First-principles data

## ZrTiPd in Amm2
r2SCAN results
bulk modulus: 133 GPa

## Hf3Si in P42/n
r²SCAN+rVV10 results
bulk modulus: 136 GPa

## NaAgTe in Pnma
r²SCAN+rVV10 results
bulk modulus: 40 GPa

## V5SiC2 in I4/mcm
r2SCAN results
bulk modulus: 255 GPa

## MnV2O5 in Cmcm
r²SCAN+rVV10 results
bulk modulus: 176 GPa

## KCr3S5 in C2/m
r²SCAN+rVV10 results
bulk modulus: 62 GPa

## ThFe5Al7 in Imm2
r2SCAN results
bulk modulus: 120 GPa

## InSn2Bi in I-42d
PBEsol results
bulk modulus: 37 GPa